formula, symmetry, method, heat of formation [eV per atom]
LaInAl3, "I4mm, #107", PBEsol+D3(BJ), -0.30